First-principles data

O solute at the 52.2° asymmetric (3 4̄ 0)/(2 1̄1 10) boundary, Σ75, in FCC Rh, lowest configuration found in the search, areal density 1.85 solute atoms/nm² | r²SCAN + Landauer transport (remark: this method missed its lab check on pure metals' clean boundaries; the solute changed the boundary's structure) | segregation-induced change in GB specific resistance: 0.055 fΩ m² | area-normalized resistance: 0.468 fΩ m² | electron reflection coefficient R (mean), (3 4̄ 0) side incidence: 52.4 % | electron reflection coefficient R (mean), (2 1̄1 10) side incidence: 51.9 % | area-normalised Landauer conductance, G/A: 1.114 ×10¹⁵ S/m²
gas-phase dissociation Ru(EtCp)Me⁺ → Ru(EtCp) + CH3⁺ | ωB97M-V//ωB97X-D3(BJ) (remark: not checked against measurements) | 0 K dissociation energy: 5.95 eV
CHNH* dissociation to CNH* + H* at the (111) surface of copper | rev-vdW-DF2 (remark: not checked against measurements) | reaction energy with each species adsorbed separately: 0.13 eV
polar orthorhombic (Pca21) Hf₀.₅Zr₀.₅O₂ with Sn on 12.5% of the cation sites, relaxed lattice parameters and positions (zero stress), one Hf₁₄Zr₁₄Sn₄O₆₄ SQS, no configurational averaging | r²SCAN+rVV10 | volume/cation: 33.55 Å^3 | mean anion polar displacement (fluorite reference): 0.270 Å
rhombohedral GaInO₄Zn (space group No. 160), B dopant on a Zn site, orientationally averaged, ordered configuration, 1×10²⁰ cm⁻³ defects in the +1 charge state, without scattering by free carriers | HSE06 (partly with r²SCAN force constants) + T-matrix and Boltzmann transport (remark: the same calculation in r2SCAN missed its lab check on dopants that give free carriers; the defect's scattering is probably a little low; the real, disordered material conducts heat much less well) | κL at 200 K: 29.5 W m⁻¹ K⁻¹ | κL at 400 K: 14.0 W m⁻¹ K⁻¹ | κL at 600 K: 9.39 W m⁻¹ K⁻¹
As substituting for Si at the coincidence interface of Si-terminated CoSi2(111) with Si-terminated 3C-SiC(111), substituting on the most open Si site, one solute atom per 1.10 nm², matched at 9:13 surface cells, rotated by 13.9°, SiC strained by 1.5% and 1.5% | r2SCAN (remark: not checked against measurements; an idealized interface, with no sites tried inside the SiC) | solute segregation energy, referenced to a substitutional site in bulk CoSi₂ (negative values favour segregation): -0.72 eV
reaction MoO2(acac)2(g) + 1/4 O2(g) → Mo(s) + 7/2 CH3CHO(g) + 3 CO(g), acac: acetylacetonate | RPBE//rev-vdW-DF2 (remark: this method missed its lab check, putting depositions too far uphill) | reaction energy (electronic): 4.18 eV | ΔrG at 200 °C, pi = 1 bar for every gas: -0.48 eV | ΔrG at 300 °C, pi = 1 bar for every gas: -1.35 eV | ΔrG at 400 °C, pi = 1 bar for every gas: -2.21 eV
bare NiSi(010), in the setting Pnma, whose b is the shortest axis, surface Ni atom (bonded to 4 Si, and to N of the adsorbate; 0.1 Å above the adsorbate-free surface's top heavy atom) beside intact adsorbed N2O, coverage 0.89 per nm² | r²SCAN ΔSCF on r²SCAN+rVV10 geometries (remark: its lab check passed, but had no case like this; the thin slab distorts; the surface is metastable, as it has a lower form; at best metastable, as a reacted form is lower; a bond of the surface opens) | ΔEB(Ni 2p3/2) relative to the substrate line: -0.78 eV | Ni 2p3/2 XPS shift due to initial-state effects, measured from the substrate's own peak: -0.69 eV | screening component of the substrate-referenced nickel 2p3/2 binding-energy shift: -0.09 eV
monoclinic HfO2 (space group P21/c), Sn on Hf's site next to a vacancy of O, on the O site with 3 Hf neighbours at a mean 2.08 Å, net spin 1 μB at charge +1 and 0 μB at charge 0 | r²SCAN + one-dimensional multiphonon theory with HSE06 coupling (remark: one charge is never the lowest (negative U); other routes probably dominate; such values missed their lab check badly, and real capture can be far faster) | direct MPE electron capture cross section at 300 K (initial charge +1): 8.9e-18 cm²
W substituting for Si at the coincidence interface of tetragonal WSi2(110) with Si-terminated 3C-SiC(111), one antisite atom per 0.71 nm², matched at 4:9 surface cells, rotated by 0.2°, SiC strained by -1.7% and -2.5% | r2SCAN (remark: not checked against measurements; an idealized interface, with no sites tried inside the SiC) | antisite free-surface segregation energy, WSi₂ fracture surface vs bulk WSi₂ substitutional site (negative if favourable): -3.49 eV
WH₄ + H⁻ channel of DEA to gaseous WH₅ | ωB97M-V//ωB97X-D3(BJ) (remark: not checked against measurements) | thermochemical threshold at 0 K: 1.51 eV
alpha-Al2O3 (space group R-3c), P on O's site, charge -1, no free-carrier scattering, 1e20 defects/cm³ | HSE06 (partly with r²SCAN force constants) + T-matrix and Boltzmann transport (remark: the same calculation in r2SCAN missed its lab check on dopants that give free carriers; the defect's scattering is probably a little low) | κ_lat perpendicular to c at 300 K: 27.4 W m⁻¹ K⁻¹ | c-axis lattice thermal conductivity κL at 300 K: 28.3 W m⁻¹ K⁻¹
inward diffusion of H at the Ru/Si-terminated CsCl-type RuSi(110) surface, the most weakly bound atom of an adsorbed layer of 9.6 H atoms/nm² (7 per cell), with the others left on the surface, from its most stable site on the surface to that up to 2.15 Å deep, no tunneling | RPBE + harmonic transition-state theory on rescaled rev-vdW-DF2 geometries and vibrations (remark: not checked against measurements) | log₁₀[k(200 °C)/s⁻¹]: -0.1 | log₁₀[k(300 °C)/s⁻¹]: 2.2 | log₁₀[k(400 °C)/s⁻¹]: 3.8
amorphous Si₄₄N₆₂H₂₆ (a model of SiN:H at 20 at.% H concentration), reaction Si-N + CH3OH → Si-OCH3 + H-N of one molecule with one Si-N bond, at one 1.79 Å bond picked for a low transition state, with the attacked Si bonded to 1 H and 3 N, and the leaving N to 1 H and 2 Si at angles of 119° and 126° to the bond, in the product | r²SCAN+rVV10 (remark: the glass is a bond-switching model) | Si–N distance (attacked atom to leaving atom): 2.81 Å | d(Si–O) between the attacked atom and the O from the molecule: 1.67 Å | O–H distance (O from the molecule, H the transferred atom): 1.74 Å | N(leaving)–H(transferred) distance: 1.02 Å
AlB2-type B₂Zr, at the r2SCAN equilibrium geometry | r²SCAN + Boltzmann transport with a constant relaxation time (remark: this method missed its lab check on Hall coefficients for a constant mean free path) | ordinary RH at 295 K (H ∥ a, low-field limit, negative if electron-like): -22.8 ×10⁻¹⁰ m³/C | low-field ordinary Hall coefficient RH at 295 K for B ∥ c: -13.7 ×10⁻¹⁰ m³/C | directional mean of the ordinary Hall coefficient for ωcτ ≪ 1 at 295 K (RH < 0 for electrons): -19.8 ×10⁻¹⁰ m³/C
porous organosilicate glass (SiCOH) with a CH3:Si ratio of 2:3 (Si₂₇C₁₈O₄₅H₅₄ model), reaction Si-CH3 + HCl → Si-Cl + CH4 of one molecule with one Si-CH3 bond, at one 1.84 Å bond picked for a low transition state, with the attacked Si bonded to O at 1.61, O at 1.63, O at 1.63 and C at 1.84 Å, and the leaving C to 3 H and 1 Si at angles of 111°, 111° and 112° to the bond | transition-state theory on r²SCAN+rVV10 (remark: not checked against measurements; the glass is a bond-switching model; no tunnelling or back reaction) | lg A at 25 °C (prefactor A in s⁻¹, incl. ZPVE contribution): 11.8 | log₁₀ k (k in s⁻¹, from the reactant complex, 400 °C): -2.0 | log10 per-bond rate (s⁻¹, equilibrated with 1 bar of gas, 400 °C): -5.6 | lg A at 400 °C (prefactor A in s⁻¹, incl. ZPVE contribution): 11.8 | log₁₀ k (k in s⁻¹, from the reactant complex, 900 °C): 3.9 | log10 per-bond rate (s⁻¹, equilibrated with 1 bar of gas, 900 °C): -0.8
Al-doped rutile TiO₂ with 2 Al replacing Ti and 1 O vacancy per 16 formula units, lowest arrangement found, (110) film at 0% biaxial strain, space group Fmm2, the ideal rutile cell's axes a ≤ b | LDA (remark: not checked against measurements; functionals disagree on whether it's polar; for one orientation of the dopants; the cell is polar, so this may be a frozen ferroelectric's response; undoped rutile TiO2 comes out much too soft; includes local shifts around the defects) | point-charge polarization with formal ionic charges: 7.9 μC/cm²
a-SiO₂ with a surface OH coverage of 4.1 per nm², reaction Ru(tmm)(CO)3 → Ru(tmm)(CO)2* + CO (Ru(tmm)(CO)3 = tricarbonyl(trimethylenemethane)ruthenium) at a full inhibitor layer of butyltrihydroxysilane (bound by Si(nBu)(OH)3 + H* → SiC4H11O2* + H2O; 2.8 per nm²), less one molecule per cell,, surface cell area 1.45 nm², p = 10 Pa | transition-state theory on HSE06-D3(BJ)//r²SCAN+rVV10 (remark: not checked against measurements; one patch of a glass that a learned potential made; the slab has a lower form; with estimated vibrations) | log10 of the first-order rate constant for reaction of the adsorbed species, in s⁻¹, at 250 °C: -5.0
In-Ga-Zn oxide (amorphous, 1:3:6 metal atomic ratio), O atom (bonded to 1 Ga and 3 Zn; 2.85 Å from the defect) at interstitial H (charge -1; as H on metal; nearest metals Zn at 1.6 Å, Zn at 1.7 Å, Zn at 2.7 Å, Zn at 3.0 Å and Zn at 3.0 Å) | r2SCAN (remark: such values missed their lab check; a learned potential made the glass; usually not the lowest form at this charge; the sign means little, as η is near 1) | ¹⁷O quadrupole coupling C_Q (eQV_zz/h): 1.83 MHz | EFG tensor asymmetry: 0.95
surface dissociation step CH₃CHCH* + * → CH₂CHCH* + H* on Al/Ir-terminated IrAl(110) | rev-vdW-DF2 (remark: this method missed its lab check) | ETS − EIS, with the adsorbed reactant as initial state: 0.97 eV
clean TiN(100) versus amorphous SiO₂ with a surface OH density of 4.1 per nm², initial uptake of WF6 after the inhibitor acetic acid (100 Pa; a layer with a one-molecule gap in each cell wherever it stays), under 10 Pa of precursor | transition-state theory on r²SCAN+rVV10 (no better than guessing on published processes) (remark: this method missed its lab check on sticking probabilities; first steps on ideal surfaces, not a film's selectivity; one patch of a glass that a learned potential made; the slab has a lower form; this approach missed its lab check on selectivity; uptake on TiN(100) is rough) | decimal log of the ratio of uptake rates on TiN(100) and on SiO₂ at 250 °C: 7.8
Al₀.₈₃Sc₀.₁₇N (wurtzite), La content 2.08% of cation sites, relaxed lattice parameters and positions (zero stress), one Al₃₉Sc₈LaN₄₈ SQS, no configurational averaging | r²SCAN+rVV10 | static dielectric constant perpendicular to c at fixed strain: 9.06 | static relative permittivity εr along c at constant strain: 11.33
an extra Au atom in amorphous TaC, relaxed from the largest voids, mean over sites | r2SCAN (remark: not checked against measurements; a learned potential made the glass; the glass settled further at some sites) | formation energy in the Au-rich limit (bulk Au reference): 0.70 eV
the gas-phase reaction IrCl(CO)3 → IrCl(CO)2 + CO | CCSD(T)//PBE0-D3(BJ) (remark: not checked against measurements) | reaction enthalpy at 298 K: 136.5 kJ/mol